Calculated properties

[PBEsol] Sc3PdGa2(101) (space group P4/mmm), 9.4 Å thick: surface energy γ = 1.6 J/m²